Simulation summary

Crystal & Symmetry & System & Functional & Remark & Result \\
\hline
PtZr$_{6}$Sb$_{2}$ & P$\bar{6}$2m & - & r2SCAN & - & magnetic moment per atom 0.00 μ_B/atom \\
Si2ON2 & Cmc21 & - & HSE06 & - & magnetic moment per atom 0.00 μ_B/atom \\
NiAsO$_{3}$ & P$\bar{3}$1m & temperature: 300 & Boltzmann equation in r²SCAN & - & mean relative phonon linewidth at 300 K (BTE, r2SCAN) 1.37 %; wave-like tunneling fraction of the lattice thermal conductivity at 300 K from the Boltzmann transport equation with r2SCAN 1.30 % \\
Bi$_{4}$Au$_{3}$Lu$_{3}$(111) surface & I$\bar{4}$3d & - & r2SCAN & may be polar & surface energy γ 0.81 J m-2 \\